Formula  Theory  Computed least direct gap [eV]  experiment
zinc-blende BeSe  r2SCAN  5.02  smallest direct gap = 5.5 eV (zincblende, direct gap at zone centre)
monoclinic CuF<sub>2</sub>  r²SCAN+U  3.09  -